Relaxed structures from a DFT study of the reaction IrCl(CO)3* → Ir(CO)3* + Cl* on Si-terminated IrSi(011) (axes b < a < c) precovered with 7.6 I per nm²

They can include metastable forms and reference structures, such as a clean host or a free molecule. Learned potentials proposed many of the starting structures, and made any amorphous part.

A slab (I12Ir48Si48), relaxed in rev-vdW-DF2 with the first 48 atoms held:
108
Lattice="13.176 0 0 -5.5698 11.9409 0 0 0 27.5" pbc="T T F"
Si 6.923 2.416 6
Si -0.296 2.818 6
Si 2.237 5.401 6
Si 8.194 5.803 6
Si -2.449 8.386 6
Si 3.507 8.788 6
Si 6.04 11.371 6
Si -1.179 11.774 6
Ir 0.398 0.6 6.788
Ir 4.62 2.107 6.788
Ir 8.888 3.585 6.788
Ir -0.066 5.092 6.788
Ir 4.201 6.571 6.788
Ir 8.423 8.078 6.788
Ir -0.485 9.556 6.788
Ir 3.737 11.063 6.788
Ir 6.696 0.194 7.05
Ir 10.963 1.672 7.05
Ir 2.009 3.179 7.05
Ir 6.277 4.657 7.05
Ir -2.677 6.164 7.05
Ir 1.59 7.643 7.05
Ir 5.812 9.15 7.05
Ir -3.096 10.628 7.05
Si 2.703 0.961 7.837
Si 8.66 1.364 7.837
Si 11.193 3.947 7.837
Si 3.973 4.349 7.837
Si 6.506 6.932 7.837
Si -0.713 7.334 7.837
Si 1.82 9.917 7.837
Si 7.777 10.319 7.837
Si 12.434 0.724 8.916
Si 5.215 1.126 8.916
Si 7.747 3.709 8.916
Si 0.528 4.111 8.916
Si 3.061 6.694 8.916
Si 9.018 7.096 8.916
Si -1.625 9.68 8.916
Si 4.331 10.082 8.916
Ir 10.131 0.415 9.704
Ir 1.222 1.894 9.704
Ir 5.444 3.401 9.704
Ir 9.712 4.879 9.704
Ir 0.758 6.386 9.704
Ir 5.025 7.864 9.704
Ir -3.929 9.371 9.704
Ir 0.339 10.849 9.704
Ir 7.544 1.523 9.911
Ir 2.842 4.489 9.946
Ir 2.447 8.966 9.911
Ir 6.653 10.456 9.922
Ir -1.371 3.01 9.991
Ir 7.121 5.972 9.965
Ir -2.27 11.938 9.961
Ir -1.83 7.521 10.073
Si 0.22 8.624 10.741
Si 2.617 11.246 10.719
Si 3.514 2.28 10.771
Si 9.487 2.679 10.791
Si -1.186 5.305 10.774
Si 4.832 5.623 10.76
Si 7.336 8.243 10.775
Si -4.571 11.617 10.805
Si 0.143 2.118 11.832
Si 6.129 2.509 11.842
Si 3.896 8.035 11.809
Si 5.248 11.465 11.791
Si 8.667 5.098 11.871
Si 1.419 5.545 11.884
Si -3.328 8.477 11.87
Si -0.761 11.089 11.86
Ir 6.832 0.288 12.53
Ir 5.925 9.271 12.514
Ir 11.018 1.817 12.569
Ir 2.108 3.299 12.593
Ir 6.37 4.785 12.631
Ir 1.609 7.846 12.602
Ir -1.049 8.789 12.747
Ir -3.072 10.782 12.653
Ir 4.186 1.383 12.819
Ir -0.547 4.342 12.83
Ir 3.722 5.83 12.811
Ir -2.613 6.257 12.755
Ir 3.297 10.263 12.78
Ir 7.517 11.857 12.936
Ir 8.438 2.838 12.967
Ir 7.946 7.404 12.968
Si 9.059 0.593 13.429
Si 5.649 7.009 13.478
Si 4.374 3.623 13.624
Si 1.014 10.025 13.58
Si 1.93 1.028 13.706
Si -0.252 6.661 13.655
Si 8.084 9.671 13.75
Si 10.415 3.973 13.756
I 11.468 0.605 15.042
I 0.723 3.461 14.982
I 4.525 9.047 15.006
I -2.072 9.792 14.976
I 6.944 3.527 15.084
I 9.261 6.61 15.136
I 3.812 5.047 15.859
I 1.226 10.73 16.05
I 2.739 1.001 16.216
I 0.064 6.853 16.165
I 10.55 3.724 16.401
I 7.842 9.715 16.375
